Calculated properties

Within PET-OMat-S (machine-learned potential), AuAg₂In in I-4m2 is found to have a volume of 18.9 Å³/atom.

Within rev-vdW-DF2, NaOsOCl4 in C2/m is found to have a volume of 20.8 Å³/atom.